Ba₂RuN₂ (space group I4/mmm) by HSE06 (remark: doubtful: it includes the strain energy of another functional's geometry) => formation energy per atom -0.50 eV atom⁻¹
HgPb₂ICl₃ (space group Cm) by MACE-MPA-0 (machine-learned potential) (remark: doubtful: it relaxed to a cell whose proportions differ from the given one's by over 8%) => formation energy per atom -0.99 eV atom⁻¹
SrIrGe₂ (space group R3̄m) by MACE-MPA-0 (machine-learned potential) => formation energy per atom -0.55 eV atom⁻¹
YIrPO (space group P4/nmm) by PBEsol => formation energy per atom -2.03 eV atom⁻¹
Zr₃IrZnNiAl₃ (space group P6̄) by PET-OMat-S (machine-learned potential) (remark: doubtful: it relaxed to a cell whose proportions differ from the given one's by over 8%) => formation energy per atom -0.69 eV atom⁻¹
SrTaN₂ (space group R3̄m) by PBEsol+SOC (remark: doubtful: it includes the strain energy of another functional's geometry) => formation energy per atom -1.18 eV atom⁻¹
SnGe₄SiN₈ (space group R3m) by PBEsol (remark: doubtful: two programs disagree under PBEsol) => formation energy per atom -0.14 eV atom⁻¹
MgScGe₂ (space group P4/mmm) by MS-B86bl => formation energy per atom -0.45 eV atom⁻¹
MgCdGe₂P₄ (space group I4̄) by PET-OMAD-S (machine-learned potential) => formation energy per atom -0.20 eV atom⁻¹
K4SeS3 (space group P3m1) by r2SCAN+D3(BJ) => formation energy per atom -1.17 eV atom⁻¹
ordered BaGe₁.₅Sn₀.₅ (space group Pmm2) by HSE06 (remark: doubtful: it includes the strain energy of another functional's geometry) => formation energy per atom -0.47 eV atom⁻¹
K2TeBr4I2 (space group I4/m) by SOGGA11 => formation energy per atom -0.86 eV atom⁻¹
HfZrP₂S₂ (space group Imm2) by r2SCAN => formation energy per atom -1.47 eV atom⁻¹
La₂Ba₂S₃OCl₂ (space group Pm) by HSE06 => formation energy per atom -2.45 eV atom⁻¹
Ta5Mo (space group C2/m) by HSE06 => formation energy per atom -0.09 eV atom⁻¹
CaAu₂P₄ (space group I4/mmm) by AM05 (remark: doubtful: it includes the strain energy of another functional's geometry) => formation energy per atom -0.22 eV atom⁻¹
WCo (space group P4/mmm) by RPA@r2SCAN => formation energy per atom 0.13 eV atom⁻¹
ZrTaMoSi₆ (space group P2) by PBEsol => formation energy per atom -0.59 eV atom⁻¹
ordered ZnSe₀.₂₅Te₀.₇₅ (space group R3m) by SCAN+rVV10 => formation energy per atom -0.51 eV atom⁻¹
CsRb₂P (space group Fm3̄m) by PBEsol => formation energy per atom -0.14 eV atom⁻¹
VRh (space group P4/mmm) by revTPSS => formation energy per atom -0.36 eV atom⁻¹
VNbWC3 (space group I4mm) by r2SCAN => formation energy per atom -0.35 eV atom⁻¹
NiZrF6 (space group R-3) by LDA (remark: doubtful: it includes the strain energy of another functional's geometry) => formation energy per atom -3.06 eV atom⁻¹
La₃AuZn₂ (space group P4/mmm) by r2SCAN => formation energy per atom -0.50 eV atom⁻¹